DFT results

compound; method; In-Cl bond length to the leaving ligand in the reactant [Å]; total WMBO to the leaving ligand; relaxed bond force constant k_relaxed for the bond that dissociates [N/m]; net charge on the dissociating ligand in the undissociated reactant from Bader analysis [e]; electronic dissociation energy with fragments kept at their geometries in the reactant [kJ/mol]
the gas-phase reaction InCpCl2 → InCpCl + Cl; PBE0-D3(BJ); 2.329; 0.87; 202; -0.59; 373